gaseous MnCp(CO)(PH3)⁻, doublet, anion of: carbonyl(cyclopentadienyl)(phosphine)manganese / ωB97X-D3(BJ) / zero-point vibrational energy (ZPVE) 3.240 eV